First-principles data

formula & space group & case & method & remark & isotropic ²⁵Mg hyperfine coupling a [MHz] & axial ²⁵Mg hyperfine coupling b (A∥ = a + 2b) [MHz] \\
\hline
MgO (magnesia) & - & phosphorus-for-oxygen substitution, charge 0, spin 1/2, about D3d symmetry, nucleus: Mg with 5 O at 1.95 to 2.18 Å and 1 P at 2.31 Å, 2.31 Å from the atom with the most spin, mean of 6 alike & DD-PBE0 on HSE06 geometries & the isotropic part lacks core polarization & -4.34 & -0.98 \\
beta-silicon nitride & - & pair made of an oxygen-for-nitrogen substitution and a magnesium-for-silicon substitution, charge 0, spin 1/2, on the N site with 3 Si at a mean 1.74 Å, about C1 symmetry, nucleus: Mg with 3 N at 1.91 to 2.00 Å and 1 O at 1.96 Å, part of the defect, 2.0 Å from the atom with the most spin & HSE06 & the isotropic part lacks core polarization & 3.12 & -0.17 \\
α-Al2O3 & R-3c & Mg on Al's site next to a vacancy of Al, charge -1, spin 1/2, about C1 symmetry, nucleus: Mg with 5 O at 1.90 to 2.07 Å, part of the defect, 3.74 Å from the atom with the most spin & DD-PBE0 on HSE06 geometries & the ground state is unsure; the isotropic part lacks core polarization & 0.06 & -0.08 \\
α-quartz silicon dioxide & - & pair made of a nitrogen-for-oxygen substitution and a magnesium-for-silicon substitution, charge +1, spin 1, about C1 symmetry, nucleus: Mg with 4 O at 1.84 to 2.19 Å, part of the defect, 3.49 Å from the atom with the most spin & r²SCAN on HSE06 geometries & the isotropic part lacks core polarization & 0.13 & -0.10 \\